Task: estimate the harmonic transition-state theory on optB88-vdW//rev-vdW-DF2 result for the reaction Rh(CH2CHCHCH2)(Cp)* → Rh(cyclo[CCHCHCHCH])(CH2CHCHCH2)* + H* on Rh(111) precovered with 12.7 H per nm² (periodic surface cell of 1.57 square nanometres) (remark: the same calculation in rev-vdW-DF2 missed its lab check on clean surfaces' barriers; an adsorbate's ring lies on the surface, and has nearly left its metal; an adsorbed state may be short-lived; the barrier may be too high, as the path starts above the reactants' lowest state; may be too fast, as any rise to the separated fragments isn't counted).
Answer: base-10 logarithm of the forward reaction rate constant in s⁻¹ at 200 °C 1.1, base-10 logarithm of the forward reaction rate constant in s⁻¹ at 300 °C 3.4 and base-10 logarithm of the forward reaction rate constant in s⁻¹ at 400 °C 5.1

Task: estimate the harmonic transition-state theory on RPBE//rev-vdW-DF2 result for the reaction Ir(C2H4)2(acac)* → Ir(C2H4)(acac)* + C2H4* on Ir(100) (acac: acetylacetonate) (remark: it probably has a faster way to split).
Answer: base-10 logarithm of the forward reaction rate constant in s⁻¹ at 200 °C 11.7, base-10 logarithm of the forward reaction rate constant in s⁻¹ at 300 °C 12.0, base-10 logarithm of the forward reaction rate constant in s⁻¹ at 400 °C 12.2, 300 °C reverse rate constant per site at unit coverages, log10(k/s⁻¹) -0.8 and log10 γ at 300 °C, γ = reaction probability per gas-surface collision -1.9

Task: estimate the harmonic transition-state theory on rev-vdW-DF2 result for the loss of one F atom from adsorbed MoOF₄ to the Mo(110) surface, leaving MoOF₃* and F*, at an aluminum precoverage of 14.3 atoms per nm² (periodic surface cell of 1.12 square nanometres) (remark: this method missed its lab check on clean surfaces' barriers; an adsorbed state may be short-lived; it may split as it lands; may be too fast, as any rise to the separated fragments isn't counted).
Answer: base-10 logarithm of the forward reaction rate constant in s⁻¹ at 200 °C 10.5, base-10 logarithm of the forward reaction rate constant in s⁻¹ at 300 °C 10.9 and base-10 logarithm of the forward reaction rate constant in s⁻¹ at 400 °C 11.2

Q: What does harmonic transition-state theory on optB88-vdW//rev-vdW-DF2 give for the reaction Ru(C2H5)Cp(CO)2* → Ru(C2H5)(CO)2* + (Cp)* on Ru(10-15) precovered with 4.1 C2H5 per nm² (periodic surface cell of 1.69 square nanometres) (remark: the same calculation in rev-vdW-DF2 missed its lab check on clean surfaces' barriers; the barrier may be far too high, as the path may not begin at the reactant's lowest pose; the saddle has no imaginary mode on a rigid slab; DFT didn't follow the whole path; may be too fast, as any rise to the separated fragments isn't counted)?
A: The base-10 logarithm of the forward reaction rate constant in s⁻¹ at 200 °C is 3.7, the base-10 logarithm of the forward reaction rate constant in s⁻¹ at 300 °C is 5.4 and the base-10 logarithm of the forward reaction rate constant in s⁻¹ at 400 °C is 6.6.